We ran HSEsol on Be₂BPS₆ (C2) and found that its formation enthalpy is -0.6 eV per atom.
When SrZnAl₂Ge (I4mm) is calculated with r²SCAN, the formation enthalpy is -0.4 eV per atom.
We ran GGA-PBE on Ni₂B (I4/mcm) and found that its formation enthalpy is -0.3 eV per atom. As measured, it has a formation enthalpy of -63.8 kJ/mol (tetragonal, 298 K).
We ran HSE on PbAu₂F₈ (I4/m) and found that its atomic volume is 18 Å³/atom.